Calculated properties

Crystal, Space group, System, Method, Result
HgPt2Te3, "P-3m1, No. 164", -2% biaxial strain in the (0001) plane, DFT-r2SCAN, cell length a 7.798 Å; c 5.686 Å; crystal density 10.80 g cm⁻³; ⟨d_NN⟩ 2.671 Å; minimum first-shell distance around Pt 2.621 Å; longest Pt–X distance (X = first-shell neighbor) 2.879 Å
ZnBa2TeO6, "Fm-3m, No. 225", "+2% biaxial strain in the (001) plane, other dimensions held", PET-OMAD-S (machine-learned potential), E_strained − E_unstrained 8.704 meV/atom; mean biaxial stress (tension positive) 4.741 GPa
Zn2MgO3, "P3m1, No. 156", -, DFT-PBE, mean atomic volume 12.3 Å3/atom
AlGa2P2Sb, "P3m1, No. 156", -, DFT-r2SCAN, mean atomic volume 23.0 Å3/atom